First-principles data

According to r²SCAN, the (011) twin boundary of MnP-structure NiSi doped with B on an interstitial site (energetically preferred site, 0.66 nm² of boundary area per solute atom) has a shortest B-Ni distance from the solute of 1.91 Å, a shortest B-Si distance from the solute of 2.00 Å, a Bader charge of the B solute of -1.09 e and a site volume of the B solute from Voronoi tessellation of 9.5 Å3.
According to r²SCAN, the Σ3 [1-10](112) symmetric tilt grain boundary in NiAl of CsCl type, doped with B on an interstitial site (energetically preferred site, 0.80 nm² of boundary area per solute atom) has a shortest B-Ni distance from the solute of 1.88 Å, a shortest B-Al distance from the solute of 2.14 Å, a Bader charge of the B solute of -1.47 e and a site volume of the B solute from Voronoi tessellation of 8.1 Å3.